DFT results

The reaction Si-CH3 + CH3OH → Si-OCH3 + CH4 of one molecule with one Si-CH3 bond in porous methylated silica glass (SiCOH) containing two CH3 groups per three Si (modeled by Si<sub>27</sub>C<sub>18</sub>O<sub>45</sub>H<sub>54</sub>) (at one 1.84 Å bond picked for a low transition state, with the attacked Si bonded to 3 O and 1 C, and the leaving C to 3 H and 1 Si at angles of 111°, 111° and 112° to the bond, before the molecule comes) was studied in r2SCAN+rVV10 (remark: the glass is a bond-switching model), where its partial charge of the attacked silicon from Bader analysis equals 3.16 e and its Bader charge of the leaving carbon equals -0.78 e.